Simulation summary

When monoclinic BiCdSe2Cl [C2/m, monoclinic] is calculated with r2SCAN+rVV10, the number of 6s electrons per bismuth atom in filled states is 1.9, the centroid of the occupied Bi 6s PDOS (E_VBM = 0) is -10.14 eV, the number of 6p electrons per bismuth atom in filled states is 2.3, the number of 4d electrons per cadmium atom in filled states is 10, the centroid of the occupied Cd 4d PDOS (E_VBM = 0) is -7.90 eV and the number of 4p electrons per selenium atom in filled states is 4.7.